First-principles data

Formula	Space group	Case	Method	Energy of a vacancy of Ga with the RPA's correction [eV]
Ga2ZnGeN4	I-42m, #121	point defect V_{Ga}^{×}	r²SCAN with the RPA's correction	8.22